Simulation summary

Q: What does harmonic transition-state theory on RPBE//rev-vdW-DF2 give for CH3F* dissociation to CH3* + F* at the (211) surface of iridium?
A: The log10 of the forward rate constant in s⁻¹ at 200 °C is -1.8, the log10 of the forward rate constant in s⁻¹ at 300 °C is 0.6, the log10 of the forward rate constant in s⁻¹ at 400 °C is 2.3, the log10 of the reverse reaction rate per site in s⁻¹ at unit coverages and 300 °C is -9.5 and the log10 of the reactive sticking coefficient at 300 °C is -15.1.

Q: What does harmonic transition-state theory on rev-vdW-DF2 give for the reaction Ta(N(CH3)2)2(NH)* + H* → Ta(N(CH3)2)(NH)* + HN(CH3)2* on N-terminated ε-TaN(10-11) (remark: this method missed its lab check on barriers; the saddle is only one stage's, and another may be higher; DFT didn't follow the whole path)?
A: The log10(kf/s⁻¹) at 200 °C, per site at unit coverages is -13.3, the log10(kf/s⁻¹) at 300 °C, per site at unit coverages is -8.5, the log10(kf/s⁻¹) at 400 °C, per site at unit coverages is -5.2 and the log10 of the reverse reaction rate per site in s⁻¹ at unit coverages and 300 °C is 3.3.

Q: What does harmonic transition-state theory on r2SCAN+rVV10//rev-vdW-DF2 give for splitting of chemisorbed SiBrN(CH3)2 into adsorbed SiN(CH3)2 and a bromine adatom on Si-terminated Mo3Si(110) (remark: the same calculation in rev-vdW-DF2 missed its lab check on barriers)?
A: The log10 of the forward rate constant in s⁻¹ at 200 °C is 9.0, the log10 of the forward rate constant in s⁻¹ at 300 °C is 9.9, the log10 of the forward rate constant in s⁻¹ at 400 °C is 10.6 and the log10 of the reverse reaction rate per site in s⁻¹ at unit coverages and 300 °C is 11.1.

Task: estimate the harmonic transition-state theory on optB88-vdW//rev-vdW-DF2 result for the MoSi2(10-11) surface reaction CH3N* → CH3* + N* (hexagonal crystal structure, Si-terminated slab) (remark: the same calculation in rev-vdW-DF2 missed its lab check on barriers).
Answer: log10 of the forward rate constant in s⁻¹ at 200 °C -8.1, log10 of the forward rate constant in s⁻¹ at 300 °C -4.3, log10 of the forward rate constant in s⁻¹ at 400 °C -1.6 and log10 of the reverse reaction rate per site in s⁻¹ at unit coverages and 300 °C -4.4

Task: estimate the harmonic transition-state theory on RPBE//rev-vdW-DF2 result for the reaction Ti(Cp)* → Ti(cyclo[CCHCHCHCH])* + H* on N/Ti-terminated TiN(100).
Answer: log10 of the forward rate constant in s⁻¹ at 200 °C -5.9, log10 of the forward rate constant in s⁻¹ at 300 °C -2.8, log10 of the forward rate constant in s⁻¹ at 400 °C -0.5 and log10 of the reverse reaction rate per site in s⁻¹ at unit coverages and 300 °C 7.0

Q: What does harmonic transition-state theory on optB88-vdW//rev-vdW-DF2 give for the surface reaction cyclo[CCHCHCHCH]* → cyclo[CCCHCHCH]* + H* over the Si-terminated (111) plane of CoSi2 (remark: the same calculation in rev-vdW-DF2 missed its lab check on barriers)?
A: The log10 of the forward rate constant in s⁻¹ at 200 °C is 2.4, the log10 of the forward rate constant in s⁻¹ at 300 °C is 4.2, the log10 of the forward rate constant in s⁻¹ at 400 °C is 5.5 and the log10 of the reverse reaction rate per site in s⁻¹ at unit coverages and 300 °C is 5.0.

Task: estimate the harmonic transition-state theory on rev-vdW-DF2 result for SiCl3CH3* dissociation to SiCl2CH3* + Cl* at the (111) surface of nickel (remark: this method missed its lab check on barriers).
Answer: log10 of the forward rate constant in s⁻¹ at 200 °C 7.9, log10 of the forward rate constant in s⁻¹ at 300 °C 8.7, log10 of the forward rate constant in s⁻¹ at 400 °C 9.2, log10 of the reverse reaction rate per site in s⁻¹ at unit coverages and 300 °C -3.5 and log10 of the reactive sticking coefficient at 300 °C -3.5

Q: What does harmonic transition-state theory on rev-vdW-DF2 give for the dissociation of adsorbed Al(N(CH3)2)2Br into adsorbed Al(N(CH3)2)2 and Br on Al-terminated Al3Ta(110) (remark: this method missed its lab check on barriers)?
A: The log10 of the forward rate constant in s⁻¹ at 200 °C is 7.7, the log10 of the forward rate constant in s⁻¹ at 300 °C is 8.6, the log10 of the forward rate constant in s⁻¹ at 400 °C is 9.3, the log10 of the reverse reaction rate per site in s⁻¹ at unit coverages and 300 °C is 12.1 and the log10 of the reactive sticking coefficient at 300 °C is 0.0.

Q: What does harmonic transition-state theory on RPBE//rev-vdW-DF2 give for RhCl(PF3)2* + Al(CH3)2* → Al(CH3)2Cl* + Rh(PF3)2* on Rh(211) (remark: a bond is so stretched that an adsorbate may be little more than its pieces; the barrier may be far too high, as the path may not begin at the reactant's lowest pose; only an estimate, as no saddle converged)?
A: The log10(kf/s⁻¹) at 200 °C, per site at unit coverages is 5.1, the log10(kf/s⁻¹) at 300 °C, per site at unit coverages is 6.5 and the log10(kf/s⁻¹) at 400 °C, per site at unit coverages is 7.4.

Task: estimate the harmonic transition-state theory on optB88-vdW//rev-vdW-DF2 result for CH3CH2CH2* → CH3CH2CH* + H* on the Al-terminated θ-CuAl2(001) surface (remark: the same calculation in rev-vdW-DF2 missed its lab check on barriers).
Answer: log10 of the forward rate constant in s⁻¹ at 200 °C -1.8, log10 of the forward rate constant in s⁻¹ at 300 °C 0.8, log10 of the forward rate constant in s⁻¹ at 400 °C 2.6 and log10 of the reverse reaction rate per site in s⁻¹ at unit coverages and 300 °C 0.0

Task: estimate the harmonic transition-state theory on r2SCAN+rVV10//rev-vdW-DF2 result for the reaction chain-C6* → CCCCC* + C* on Al/Sc-terminated Al3Sc(111) (chain-C6: a chain of bare carbon atoms) (remark: the same calculation in rev-vdW-DF2 missed its lab check on barriers; the surface itself rearranges).
Answer: log10 of the forward rate constant in s⁻¹ at 200 °C -2.2, log10 of the forward rate constant in s⁻¹ at 300 °C 0.4 and log10 of the forward rate constant in s⁻¹ at 400 °C 2.2

Q: What does harmonic transition-state theory on rev-vdW-DF2 give for CH3_ad → CH2_ad + H_ad on Mo(110) with a pre-existing CH3 adlayer of density 7.1 nm⁻² (simulation cell of 1.12 nm² in the surface plane) (remark: this method missed its lab check on clean surfaces' barriers)?
A: The log10 of the forward rate constant in s⁻¹ at 200 °C is 8.1, the log10 of the forward rate constant in s⁻¹ at 300 °C is 9.0 and the log10 of the forward rate constant in s⁻¹ at 400 °C is 9.6.

Task: estimate the harmonic transition-state theory on rev-vdW-DF2 result for CH2NH2* → CHNH2* + H* on the Sc/Si-terminated ScSi(010) surface (lattice constants c < a < b) (remark: this method missed its lab check on barriers).
Answer: log10 of the forward rate constant in s⁻¹ at 200 °C -1.7, log10 of the forward rate constant in s⁻¹ at 300 °C 0.9, log10 of the forward rate constant in s⁻¹ at 400 °C 2.7 and log10 of the reverse reaction rate per site in s⁻¹ at unit coverages and 300 °C 5.9

Q: What does harmonic transition-state theory on RPBE//rev-vdW-DF2 give for the reaction Al(iPr-amd)Cl2* → Al(iPr-amd)Cl* + Cl* on Al/Co-terminated CoAl(110) (iPr-amd: N,N'-diisopropylacetamidinate) (remark: the program warned about an electronic state; the reactant is unbound in this method, so this means little)?
A: The log10 of the forward rate constant in s⁻¹ at 200 °C is 12.2, the log10 of the forward rate constant in s⁻¹ at 300 °C is 12.3 and the log10 of the forward rate constant in s⁻¹ at 400 °C is 12.4.

Task: estimate the harmonic transition-state theory on optB88-vdW//rev-vdW-DF2 result for the reaction Ti(N(CH3)2)Cl* → TiCl* + N(CH3)2* on Al-terminated γ-TiAl(110) (remark: the same calculation in rev-vdW-DF2 missed its lab check on barriers).
Answer: log10 of the forward rate constant in s⁻¹ at 200 °C 0.7, log10 of the forward rate constant in s⁻¹ at 300 °C 2.7, log10 of the forward rate constant in s⁻¹ at 400 °C 4.1 and log10 of the reverse reaction rate per site in s⁻¹ at unit coverages and 300 °C 8.8

Q: What does harmonic transition-state theory on RPBE//rev-vdW-DF2 give for the dissociation step SiI(a) → I(a) + Si(a) on Ni2Si(100) (δ phase, Ni termination, b < a < c) (remark: a bond is so stretched that an adsorbate may be little more than its pieces)?
A: The log10 of the forward rate constant in s⁻¹ at 200 °C is 10.3, the log10 of the forward rate constant in s⁻¹ at 300 °C is 10.6 and the log10 of the forward rate constant in s⁻¹ at 400 °C is 10.9.

Q: What does harmonic transition-state theory on rev-vdW-DF2 give for the reaction Ru(CO)* → Ru* + CO* on Ru(10-15) (remark: this method missed its lab check on barriers; an earlier saddle may be higher)?
A: The log10 of the forward rate constant in s⁻¹ at 200 °C is 10.5, the log10 of the forward rate constant in s⁻¹ at 300 °C is 10.8, the log10 of the forward rate constant in s⁻¹ at 400 °C is 11.1 and the log10 of the reverse reaction rate per site in s⁻¹ at unit coverages and 300 °C is 10.9.

Task: estimate the harmonic transition-state theory on optB88-vdW//rev-vdW-DF2 result for the reaction TiCpCl3* + SiI3* → TiCpCl2* + SiClI3* on Si-terminated C54-TiSi2(111) (remark: the same calculation in rev-vdW-DF2 missed its lab check on barriers; DFT didn't follow the whole path; further bonds break past the saddle).
Answer: log10(kf/s⁻¹) at 200 °C, per site at unit coverages 2.7, log10(kf/s⁻¹) at 300 °C, per site at unit coverages 4.3, log10(kf/s⁻¹) at 400 °C, per site at unit coverages 5.4 and log10 of the reverse reaction rate per site in s⁻¹ at unit coverages and 300 °C 11.1

Q: What does harmonic transition-state theory on RPBE//rev-vdW-DF2 give for the reaction of adsorbed SiI with adsorbed H to give adsorbed HI and adsorbed Si on the Si-terminated (112) surface of tetragonal WSi2 (remark: only an estimate, as no saddle converged)?
A: The log10(kf/s⁻¹) at 200 °C, per site at unit coverages is -1.2, the log10(kf/s⁻¹) at 300 °C, per site at unit coverages is 1.6, the log10(kf/s⁻¹) at 400 °C, per site at unit coverages is 3.5 and the log10 of the reverse reaction rate per site in s⁻¹ at unit coverages and 300 °C is 11.7.

Q: What does harmonic transition-state theory on rev-vdW-DF2 give for MoNBr3* → MoBr3* + N* on the Mo/N-terminated β-Mo2N(001) surface (remark: this method missed its lab check on barriers; the barrier may be far too high, as the path may not begin at the reactant's lowest pose; a reactant or product has no intact minimum)?
A: The log10 of the forward rate constant in s⁻¹ at 200 °C is -2.6, the log10 of the forward rate constant in s⁻¹ at 300 °C is 0.1 and the log10 of the forward rate constant in s⁻¹ at 400 °C is 2.1.

Task: estimate the harmonic transition-state theory on RPBE//rev-vdW-DF2 result for the elementary step CHNH* + * → CH* + NH* on Cu(111).
Answer: log10 of the forward rate constant in s⁻¹ at 200 °C -5.0, log10 of the forward rate constant in s⁻¹ at 300 °C -2.0, log10 of the forward rate constant in s⁻¹ at 400 °C 0.1 and log10 of the reverse reaction rate per site in s⁻¹ at unit coverages and 300 °C 5.9

Q: What does harmonic transition-state theory on rev-vdW-DF2 give for CHNH2* → CHNH* + H* on the Ni/Si-terminated NiSi(010) surface (lattice parameters b < a < c) (remark: this method missed its lab check on barriers)?
A: The log10 of the forward rate constant in s⁻¹ at 200 °C is 5.9, the log10 of the forward rate constant in s⁻¹ at 300 °C is 7.1, the log10 of the forward rate constant in s⁻¹ at 400 °C is 8.0 and the log10 of the reverse reaction rate per site in s⁻¹ at unit coverages and 300 °C is 4.1.

Q: What does harmonic transition-state theory on RPBE//rev-vdW-DF2 give for the elementary step Al(CH3)2Cl* → Al(CH3)2* + Cl* at the Al/Ni-terminated (110) surface of NiAl (remark: the saddle has no imaginary mode on a rigid slab)?
A: The log10 of the forward rate constant in s⁻¹ at 200 °C is 9.8, the log10 of the forward rate constant in s⁻¹ at 300 °C is 10.4, the log10 of the forward rate constant in s⁻¹ at 400 °C is 10.8, the log10 of the reverse reaction rate per site in s⁻¹ at unit coverages and 300 °C is 11.6 and the log10 of the reactive sticking coefficient at 300 °C is -5.2.

Q: What does harmonic transition-state theory on rev-vdW-DF2 give for the elementary step CNC(CH3)NC* → CNC(CH2)NC* + H* at the Co/Si-terminated (100) surface of CoSi (remark: this method missed its lab check on barriers)?
A: The log10 of the forward rate constant in s⁻¹ at 200 °C is 2.8, the log10 of the forward rate constant in s⁻¹ at 300 °C is 4.4, the log10 of the forward rate constant in s⁻¹ at 400 °C is 5.5 and the log10 of the reverse reaction rate per site in s⁻¹ at unit coverages and 300 °C is 6.0.